DFT results

compound & symmetry & case & functional & remark & electron affinity [eV] \\
\hline
KCrOsO6 & P312 & (11-20) surface, 7.6 Å film & r2SCAN & not the ground state & 5.47 \\
(11-20) InAl$_{4}$P$_{4}$As surface & R3m, no. 160 & 7.9 Å film & HISS & - & 4.01 \\
HfS$_{2}$ & R-3m, no. 166 & two-dimensional (2D) nanosheet, 3 layers & HSE06+D3 & - & 5.04 \\
(11-20) Cd$_{3}$HgS$_{2}$Te$_{2}$ surface & P3m1, no. 156 & 8.7 Å film & PBEsol & - & 4.11 \\